DFT results

Compound	Symmetry	System	Functional	Electronic density of states near the Fermi level (within about 0.2 eV) [states/eV per atom]	Energy difference ΔE with respect to the unstrained lattice [meV/atom]	⟨σ_∥⟩ (tension positive) [GPa]
ScCoFeGe2	I-4m2	-2.25% biaxial strain in the (001) plane, other dimensions held	r2SCAN+rVV10	0.546	17.05	-8.656